Computed values

Calculations on H at an interstitial site near the interface between the MoS2 monolayer and its amorphous Al2O3 overlayer (0.1 Å into the monolayer MoS2 from interface 2, bonded to 1 O at charge +1, bonded to 1 Al at charge -1) with HSE06+D3(BJ) (remark: one site in one model; this method missed its lab check) yield a 95Mo isotropic hyperfine interaction at the main spin-bearing atom, charge state 0 of 52.9 MHz.

With HSE06+D3(BJ), we obtain for Mo_Si near the a-SiO2/monolayer MoS2 interface (3.1 Å into the amorphous SiO2 from interface 2, at a site bonded to 4 O) (remark: one site in one model; this method missed its lab check) a 95Mo isotropic hyperfine interaction at the main spin-bearing atom, charge state +1 of 95.3 MHz.